Q: What does rev-vdW-DF2 give for SiH2I on Si-precovered (8.9 nm⁻²), Si-terminated Mo3Si(110) (1.35 nm² cell) (remark: this method missed its lab check on clean surfaces; an adsorbed state may be short-lived; the clean surface was searched harder than the layer)?
A: The adsorption energy relative to that on the clean surface (positive = destabilized) is 0.27 eV.

Q: What does optB88-vdW//rev-vdW-DF2 give for HI adsorbed on the I-precovered (6.0 nm⁻²), Al/Sc-terminated Al3Sc(111) surface (1.16 nm² cell) (remark: the same calculation in rev-vdW-DF2 missed its lab check on clean surfaces; it binds differently on the clean surface)?
A: The adsorption energy relative to that on the clean surface (positive = destabilized) is 0.26 eV.

Q: What does r2SCAN+rVV10//rev-vdW-DF2 give for HI adsorbed on Al/Rh-terminated RhAl(110) precovered with 4.9 I per nm² (1.01 nm² cell) (remark: the same calculation in rev-vdW-DF2 missed its lab check on clean surfaces; an adsorbed state may be short-lived; it binds differently on the clean surface)?
A: The adsorption energy relative to that on the clean surface (positive = destabilized) is 0.41 eV.

Q: What does optB88-vdW//rev-vdW-DF2 give for Ta(CH3)3Cl2 on the CH3-modified TaSi2(10-12) slab (silicon termination, initial CH3 surface density 6.5 per nm²) (1.53 nm² cell) (remark: the same calculation in rev-vdW-DF2 missed its lab check on clean surfaces; the surface itself rearranges; it binds differently on the clean surface)?
A: The adsorption energy relative to that on the clean surface (positive = destabilized) is 0.43 eV.

Task: estimate the r2SCAN+rVV10//rev-vdW-DF2 result for Al(C2H5)3 adsorbed at Al/Ni-terminated NiAl(110) with 0.6 nm⁻² of pre-adsorbed iPr-amd (1.64 nm² cell, iPr-amd: N,N'-diisopropylacetamidinate) (remark: the same calculation in rev-vdW-DF2 missed its lab check on clean surfaces; the clean surface's cell may differ in width).
Answer: adsorption energy relative to that on the clean surface (positive = destabilized) -0.09 eV

Task: estimate the rev-vdW-DF2 result for HCOOH(ads) on Ir(211) with an initial EtCp coverage of 1.6 per nm² (1.82 nm² cell) (remark: this method missed its lab check on clean surfaces; the clean surface's cell may differ in width).
Answer: adsorption energy relative to that on the clean surface (positive = destabilized) 0.03 eV

Q: What does rev-vdW-DF2 give for SiH2CH3 adsorbed on Si-terminated tetragonal MoSi2(112) precovered with 3.6 (Cp) per nm² (1.65 nm² cell) (remark: this method missed its lab check on clean surfaces; the layer rearranges into a higher form than its reference, and a lower one may exist; the search may have missed a lower arrangement of the layer; the clean surface's cell may differ in width)?
A: The adsorption energy relative to that on the clean surface (positive = destabilized) is 0.79 eV.

Q: What does optB88-vdW//rev-vdW-DF2 give for CH3CH2O/Ru(0001) precovered with p-cymene at a density of 0.6 nm⁻² (1.59 nm² cell, cymene: p-cymene) (remark: the same calculation in rev-vdW-DF2 missed its lab check on clean surfaces; the clean surface's cell may differ in width)?
A: The adsorption energy relative to that on the clean surface (positive = destabilized) is 0.07 eV.

Task: estimate the optB88-vdW//rev-vdW-DF2 result for SiH2I adsorbed on Si-terminated NbSi2(10-12) precovered with 13.7 Si per nm² (1.53 nm² cell) (remark: the same calculation in rev-vdW-DF2 missed its lab check on clean surfaces; a bond is so stretched that an adsorbate may be little more than its pieces; the layer has a lower arrangement that the search missed; the clean surface was searched harder than the layer).
Answer: adsorption energy relative to that on the clean surface (positive = destabilized) 0.16 eV

Q: What does rev-vdW-DF2 give for SiH3CH3 adsorbed on Ni-terminated δ-Ni2Si(100) (axes b < a < c) precovered with 5.7 Cl per nm² (1.05 nm² cell) (remark: this method missed its lab check on clean surfaces; it may split as it lands)?
A: The adsorption energy relative to that on the clean surface (positive = destabilized) is 0.31 eV.

Task: estimate the RPBE//rev-vdW-DF2 result for NO adsorbed on the Mo(110) surface with 2.3 preadsorbed acetylacetonate ligands per nm² (1.75 nm² cell, acac: acetylacetonate) (remark: the same calculation in rev-vdW-DF2 missed its lab check on clean surfaces; the layer has a lower arrangement that the search missed; the clean surface's cell may differ in width).
Answer: adsorption energy relative to that on the clean surface (positive = destabilized) 0.40 eV

Q: What does rev-vdW-DF2 give for SiH3SiH2 on Ru/Si-terminated RuSi(110) (CsCl type) with 14.4 F/nm² precoverage (0.97 nm² cell) (remark: this method missed its lab check on clean surfaces; the surface itself rearranges; the layer rearranges into a lower form than its reference; an adsorbed state may be short-lived; a bond is so stretched that an adsorbate may be little more than its pieces; the search may have missed a lower arrangement of the layer; may include a further rebuilding of the surface; the layer is metastable; the clean surface was searched harder than the layer)?
A: The adsorption energy relative to that on the clean surface (positive = destabilized) is 2.52 eV.

Task: estimate the r2SCAN+rVV10//rev-vdW-DF2 result for BH2 adsorbed on Rh(211) precovered with 1.7 hfac per nm² (1.78 nm² cell, hfac: hexafluoroacetylacetonate) (remark: the same calculation in rev-vdW-DF2 missed its lab check on clean surfaces; the layer has a lower arrangement that the search missed; the search may have missed a lower arrangement of the layer; the slab's lower magnetic state isn't used; the clean surface's cell may differ in width).
Answer: adsorption energy relative to that on the clean surface (positive = destabilized) 0.11 eV

Q: What does rev-vdW-DF2 give for SiH2I2 adsorbed on Si-terminated tetragonal WSi2(112) precovered with 18.5 W per nm² (1.24 nm² cell) (remark: this method missed its lab check on clean surfaces; an adsorbed state may be short-lived; it may split as it lands; the layer is metastable; it binds differently on the clean surface)?
A: The adsorption energy relative to that on the clean surface (positive = destabilized) is -1.45 eV.

Q: What does rev-vdW-DF2 give for Ni(dmap)2 adsorbed on Ni/Si-terminated NiSi(111) precovered with 3.9 I per nm² (1.54 nm² cell, dmap: 1-dimethylamino-2-propoxide) (remark: this method missed its lab check on clean surfaces; an adsorbed state may be short-lived)?
A: The adsorption energy relative to that on the clean surface (positive = destabilized) is 0.84 eV.

Q: What does r2SCAN+rVV10//rev-vdW-DF2 give for SiH3 adsorbed on Si-terminated C54-TiSi2(111) precovered with 1.7 C6H6 per nm² (1.82 nm² cell) (remark: the same calculation in rev-vdW-DF2 missed its lab check on clean surfaces; the clean surface's cell may differ in width)?
A: The adsorption energy relative to that on the clean surface (positive = destabilized) is -0.03 eV.

Task: estimate the RPBE//rev-vdW-DF2 result for SiH2I2 adsorbed on Si-terminated PtSi(011) (axes b < a < c) precovered with 4.4 PF3 per nm² (1.58 nm² cell) (remark: the same calculation in rev-vdW-DF2 missed its lab check on clean surfaces; the layer has a lower arrangement that the search missed; the search may have missed a lower arrangement of the layer; it binds differently on the clean surface).
Answer: adsorption energy relative to that on the clean surface (positive = destabilized) 0.20 eV

Q: What does optB88-vdW//rev-vdW-DF2 give for H2 adsorbed on Si-terminated NiSi2(111) precovered with 13.0 Ni per nm² (1.15 nm² cell) (remark: the same calculation in rev-vdW-DF2 missed its lab check on clean surfaces; it binds differently on the clean surface)?
A: The adsorption energy relative to that on the clean surface (positive = destabilized) is -0.37 eV.

Task: estimate the RPBE//rev-vdW-DF2 result for SiH3SiHSiH3 adsorbed on Si-terminated CoSi2(111) precovered with 4.0 (Cp) per nm² (1.49 nm² cell) (remark: the same calculation in rev-vdW-DF2 missed its lab check on clean surfaces; a bond is so stretched that an adsorbate may be little more than its pieces; the layer rearranges into a higher form than its reference, and a lower one may exist; an adsorbed state may be short-lived; the layer has a lower arrangement that the search missed; the clean surface was searched harder than the layer; the clean surface's cell may differ in width).
Answer: adsorption energy relative to that on the clean surface (positive = destabilized) 2.25 eV

Q: What does optB88-vdW//rev-vdW-DF2 give for Al(CH3CH(CH2)CH3)3 adsorbed on Al-terminated θ-CuAl2(001) precovered with 2.7 (Cp) per nm² (1.83 nm² cell) (remark: the same calculation in rev-vdW-DF2 missed its lab check on clean surfaces; an adsorbed state may be short-lived; it binds differently on the clean surface)?
A: The adsorption energy relative to that on the clean surface (positive = destabilized) is -0.06 eV.

Task: estimate the r2SCAN+rVV10//rev-vdW-DF2 result for AlI3 adsorbed on the I-precovered (4.9 nm⁻²), Al/Ir-terminated IrAl(110) surface (1.02 nm² cell) (remark: the same calculation in rev-vdW-DF2 missed its lab check on clean surfaces; it may split as it lands).
Answer: adsorption energy relative to that on the clean surface (positive = destabilized) 2.72 eV

Q: What does optB88-vdW//rev-vdW-DF2 give for SiH3N(CH3)2 adsorbed on Si-terminated MnP-type RhSi(011) (axes b < a < c) precovered with 3.8 N(CH3)2 per nm² (1.58 nm² cell) (remark: the same calculation in rev-vdW-DF2 missed its lab check on clean surfaces; an adsorbed state may be short-lived; it may split as it lands; it binds differently on the clean surface)?
A: The adsorption energy relative to that on the clean surface (positive = destabilized) is 1.19 eV.

Q: What does r2SCAN+rVV10//rev-vdW-DF2 give for SiH3 adsorbed on Co/Si-terminated CoSi(100) precovered with 2.6 acac per nm² (1.56 nm² cell, acac: acetylacetonate) (remark: the same calculation in rev-vdW-DF2 missed its lab check on clean surfaces; the slab's lower magnetic state isn't used; the clean surface's cell may differ in width)?
A: The adsorption energy relative to that on the clean surface (positive = destabilized) is 1.00 eV.